formula  space group  functional  remark  energy of mixing from Zr3N4 and Ge3N4 in the I-43d structure [meV/atom]
Ge₅N₈Zr  I-4  DFT-PBEsol  doubtful: the cell and its end members may not have kept one structure  101.5